TaPt2Se3Te3 (P3m1), using the VPt2Se3Te3 cell parameters; rev-vdW-DF2; near-Fermi-level density of states (DOS, window half-width ≈ 0.2 eV): 0.463 states/eV per atom
MoNiCuAl (P4mm), +2% (100) biaxial strain; r2SCAN; near-Fermi-level density of states (DOS, window half-width ≈ 0.2 eV): 0.497 states/eV per atom; ⟨vF⟩: 4.825 10⁵ m/s